Calculations on AgAuCu₃Al₅ [Cm] ((100) plane strained biaxially by -2%) with PBE yield a density of states within about 0.2 eV of the Fermi level of 0.224 states/eV per atom, an energy relative to the unstrained cell of 7.850 meV/atom and a mean in-plane stress, positive in tension of -4.141 GPa.
With r2SCAN, we obtain for La2RuSbO6 [Fm-3m] a density of states within about 0.2 eV of the Fermi level of 0.239 states/eV per atom.